First-principles data

Crystal & Symmetry & Method & Remark & Lowest optical phonon frequency at Γ (imaginary shown as negative) [1/cm] \\
\hline
Ir4Al5 & P-1 & PBEsol & doubtful: it relaxed to a cell whose proportions differ from the given one's by over 8% & 78.46 \\